Calculated properties

Task: estimate the r²SCAN+rVV10 result for AuNbSe4 [P21/c] (no spin).
Answer: ΔEf -0.5 eV atom⁻¹

Q: What does r²SCAN+rVV10 give for Au3SbSe4 [No. 11]?
A: The ΔEf is 0.0 eV atom⁻¹.

Task: estimate the r²SCAN+rVV10 result for ordered ZnTe0.5Se0.5 [No. 160].
Answer: ΔEf -0.7 eV atom⁻¹

Q: What does r2SCAN give for Fe7OsPt8 [No. 139]?
A: The ΔEf is -0.2 eV atom⁻¹.

Q: What does r2SCAN give for SrRhAl [P4/nmm]?
A: The ΔEf is -0.6 eV atom⁻¹.

Q: What does PBEsol give for Ni2Pd7Te [No. 12]?
A: The ΔEf is -0.1 eV atom⁻¹.

Q: What does r²SCAN+rVV10 give for La2TiAu4O2 [P21/m]?
A: The ΔEf is -1.7 eV atom⁻¹.

Q: What does r2SCAN give for Fe6Sn [No. 166]?
A: The ΔEf is 0.0 eV atom⁻¹.

Task: estimate the r²SCAN+U result for LaMnHfO5 [No. 4].
Answer: ΔEf -3.3 eV atom⁻¹

Q: What does r²SCAN+U+rVV10 give for NiPd2O5 [No. 2]?
A: The ΔEf is -0.7 eV atom⁻¹.

Q: What does HSE06 give for Zn2NiO3 [No. 164]?
A: The ΔEf is -1.4 eV atom⁻¹.

Task: estimate the r²SCAN+rVV10 result for TiSiOF6 [R3c].
Answer: ΔEf -3.5 eV atom⁻¹